Compound  Case  Method  Remark  Removal energy at the easiest site found, with any ligands taken from the surface [eV]
4H-SiC(0001), with one H on each top Si atom, after adsorbing 8.1 H per nm²  removal of one surface atom as SiH3(g), 0.98 nm² cell  RPBE//r2SCAN+rVV10  not checked against measurements; a rebuilt layer, which a real surface needn't reach; an upper bound; on the hexagonally stacked one of this polytype's two terraces  2.84
bare Pt(111) following hydrogen adsorption, 30.0 × 10¹⁴ cm⁻² H added  removal of one surface atom as PtH3(g), 0.80 nm² slab cell  RPBE//r2SCAN+rVV10  not checked against measurements; a rebuilt layer, which a real surface needn't reach; an upper bound  2.72
initially uncovered monoclinic-phase ZrO₂ (1̄11) facet following adsorption of 5.3 HBr per square nanometre  removal of one surface atom as ZrBr4(g), 1.33 nm² slab cell  HSE06//r2SCAN+rVV10  not checked against measurements; a rebuilt layer, which a real surface needn't reach; an upper bound  5.20
siloxane-bridged α-quartz SiO₂(0001) with 7.0 HBr/nm² adsorbed on the bare surface  removal of one surface atom as SiBr4(g), 1.44 nm² slab cell  r2SCAN+rVV10  not checked against measurements; a rebuilt layer, which a real surface needn't reach; an upper bound  1.63
H-covered InP(110) at a coverage of 5.4 H atoms/nm², starting from the clean surface  removal of one surface atom as InH3(g), 1.47 nm² slab cell  rev-vdW-DF2//r2SCAN+rVV10  not checked against measurements; an upper bound  3.60
initially bare Si0.5Ge0.5(100), with buckled dimers (p(2×2)), after adsorbing 1.6 F per nm²  removal of one surface atom as SiF(g), 1.23 nm² cell  RPBE//r2SCAN+rVV10  not checked against measurements; an upper bound; one random arrangement of the alloy  3.93
surface of amorphous HfO₂, initially clean, on which O atoms at an areal density of 5.0 nm⁻² have each been replaced with 2 Cl  removal of one surface atom as HfCl4(g), 1.20 nm² slab cell  HSE06//r2SCAN+rVV10  not checked against measurements; a rebuilt layer, which a real surface needn't reach; an upper bound; one patch of a glass that a learned potential made  0.84
monolayer MoS2, after replacing 5.7 S per nm² by O  removal of one surface atom as MoO3(g), 1.40 nm² cell  r2SCAN+rVV10  not checked against measurements; an upper bound  12.44
initially clean rutile TiO₂(110) with 5.2 adsorbed HCl molecules per nm²  removal of one surface atom as H2O(g), 1.15 nm² slab cell  r2SCAN+rVV10  not checked against measurements; a rebuilt layer, which a real surface needn't reach; an upper bound; sensitive to the slab's thickness  1.30
monolayer H-terminated Si(111) (one H per top Si atom) after uptake of a further 1.7 H atoms per nm²  removal of one surface atom as SiH2(g), 1.15 nm² slab cell  RPBE//r2SCAN+rVV10  not checked against measurements; a rebuilt layer, which a real surface needn't reach; an upper bound  3.81
initially clean rutile SnO₂(110) with 7.0 adsorbed HCl molecules per nm²  removal of one surface atom as H2O(g), 1.29 nm² slab cell  HSE06//r2SCAN+rVV10  not checked against measurements; a rebuilt layer, which a real surface needn't reach; an upper bound; sensitive to the slab's thickness  0.60
initially clean Ge(100)-p(2×2) with buckled dimers after adsorption of 6.3 HBr molecules per nm²  removal of one surface atom as GeH2Br(g), 1.28 nm² slab cell  rev-vdW-DF2//r2SCAN+rVV10  not checked against measurements; a rebuilt layer, which a real surface needn't reach; an upper bound  2.59